DFT results

Compound  Symmetry  Case  Theory  Remark  ΔE_sub [eV]
rhombohedral Pt3NiSe8  R-3m  Co(Pt) center, substituted fraction x = 1/12  r²SCAN+rVV10  -  0.36
tetragonal ordered Hf0.5Zr0.5In0.5Al0.5  P4mm  Ge(Al) center, substituted fraction x = 1/8  OFR2  doubtful: it includes the strain energy of another functional's geometry  -0.21
tetragonal Ti4Rh5Cu  P4/mmm  Au(Cu) center, substituted fraction x = 1/4  HSE  doubtful: it includes the strain energy of another functional's geometry  0.38
tetragonal La2Pd4InSi3  P-4m2  Au(Pd) center (site 3 of 3), substituted fraction x = 1/16  OFR2  doubtful: it includes the strain energy of another functional's geometry  0.41
hexagonal CoNiAl6  P-6m2  Pt(Ni) center, substituted fraction x = 1/4  revTPSS  doubtful: it includes the strain energy of another functional's geometry  -0.73
Ge2As2Te5  P-3m1  Sb substituting for Ge, 1 in 8  PET-OMat-S (machine-learned potential)  doubtful: it includes the strain energy of another functional's geometry  0.16
Ca3V2O8  C2/m  Te substituting for Ca (site 2 of 2), 1 in 12  GGA-PBEsol  -  7.29
orthorhombic Cu2ZnSiS4  -  Re(Si) center, substituted fraction x = 1/4  r²SCAN+D3(BJ)  doubtful: it includes the strain energy of another functional's geometry  2.65
monoclinic Ba2Ti6O13  C2/m  Y(Ti) center (site 3 of 3), substituted fraction x = 1/12  vdW-DF-cx  doubtful: it includes the strain energy of another functional's geometry  -0.58
hexagonal CaCo3B2  P6/mmm  Lu(Ca) center, substituted fraction x = 1/6  SevenNet-l3i5 (machine-learned potential)  -  -1.04
trigonal Cd4Hg2Se3Te3  P3m1  Au(Hg) center (next to 1 Se and 3 Te), substituted fraction x = 1/6  PET-OMat-S (machine-learned potential)  -  0.39
monoclinic NbW3S7Se  Cm  As(S) center (site 4 of 7), substituted fraction x = 1/14  rev-vdW-DF2  doubtful: it includes the strain energy of another functional's geometry  2.34